| Crystal | Space group | Functional | Result |
|---|---|---|---|
| LiP | No. 14 | DFT (r2SCAN) | modulus of elasticity in shear 29 GPa; E 70 GPa |
| CaGaGeH | No. 156 | HSE06 with spin-orbit coupling where it matters, at 300 K | electron density-of-states effective mass (HSE06) 1.23 m0 |
| LaCo2AsN (112) | No. 63 | DFT (r2SCAN) | electron work function 3.42 eV |
| SnS2 | No. 227 | DFT (r2SCAN) | maximum directional lattice thermal conductivity at 300 K from the Boltzmann transport equation with r2SCAN 6.53 W/m-K |
| SbP2O7 | No. 14 | DD-r2SCANH with spin-orbit coupling | computed bandgap 6.08 eV |
| BiRuTe | No. 14 | derived from AMSET without the carriers' screening of phonons (r2SCAN's bands fitted to HSE06's, with spin-orbit coupling), and from the phonons' Boltzmann equation (r2SCAN+rVV10) | peak n-type ZT at 600 K with the lattice thermal conductivity scaled from 300 K 0.283 |
| MnNi3Ga | C2/c | DFT (r2SCAN) | total magnetic moment per atom 0.00 μB/atom |
| HoSeF (201) | No. 62 | r2SCAN+rVV10 | specific surface energy 0.84 J/m^2 |